First-principles data

Crystal	Symmetry	System	Functional	Remark	Result
tetragonal CoNi$_5$Cu$_4$	P4/mmm, #123	-	PBEsol	-	minimum optical phonon frequency ω$_{min}$ at the Γ point (imaginary modes negative) 65.15 cm-1
hexagonal Fe$_3$Al$_2$Ge(10$\bar{1}$0)	P6$_3$/mmc, #194	12.6 Å thick layer	HSEsol	-	computed E$_g$ 0.00 eV
B4P3Sb	I-42m	-	PBEsol	doubtful: it relaxed to a cell whose proportions differ from the given one's by over 8%	cell volume per atom 12.9 Å3/atom
tetragonal Sc$_2$TiSnN	P4/mmm, #123	vanadium on the Sc site, sublattice concentration 1/12	PBEsol	-	substitutional energy 1.65 eV
monoclinic In$_6$GaP$_5$As$_2$	Cm, #8	neutral missing In atom (site 3 of 6), 42-site supercell	rMS-RPBEl	-	computed energy gap between occupied and unoccupied states 0.000 eV
AgIn3Sn2S8	R3m	-	LDA	-	DOS near E$_F$ (about ±0.4 eV) 0.106 states/eV per atom
AlB2-type manganese diboride	P6/mmm, #191	Co on the Mn site, sublattice concentration 1/8	r2SCAN	-	substitutional energy 1.51 eV
Sr2LuBiO6	C2/m	-	optPBE-vdW	doubtful	computed largest gap near E$_F$ 2.024 eV
trigonal SrCu$_2$GeS$_4$	P3$_2$21, #154	neutral interstitial Sr, 24-atom simulation cell, with respect to the elemental phases	mBEEF	doubtful: it includes the strain energy of another functional's geometry	defect formation enthalpy ΔH$_f$ -0.24 eV
tetragonal SrMgRh$_2$Ge$_2$	P4mm, #99	neutral missing Rh atom, 24-atom simulation cell, with respect to the elemental phases	BEEF-vdW	doubtful: it includes the strain energy of another functional's geometry	defect formation enthalpy ΔH$_f$ 1.88 eV
monoclinic Y$_3$GeTe$_2$(010)	C2/m, #12	12.7 Å thick layer	HSE06	-	computed E$_g$ 0.00 eV
tetragonal Cd$_2$Hg$_2$ZnSe$_5$(100)	I$\bar{4}$m2, #119	6.4 Å thick layer	r2SCAN	-	conduction band minimum below the vacuum level 4.34 eV
monoclinic TiMo$_3$	P2$_1$/m, #11	-	EAM (force field)	-	cell volume per atom 16.0 Å3/atom
monoclinic LaCuS$_2$	P2$_1$/c, #14	Te on the S site (3-fold site), sublattice concentration 1/16	HSE06	doubtful: it includes the strain energy of another functional's geometry	substitutional energy 1.01 eV
rhombohedral GaB$_4$P$_5$	R3m, #160	neutral interstitial Ga, 40-atom simulation cell, with respect to the elemental phases	HSE06	doubtful: it includes the strain energy of another functional's geometry	defect formation enthalpy ΔH$_f$ 4.91 eV
CaMgSb2	Pmmn	(100) surface, 6.5 Å film	PBEsol	-	work function Φ 4.26 eV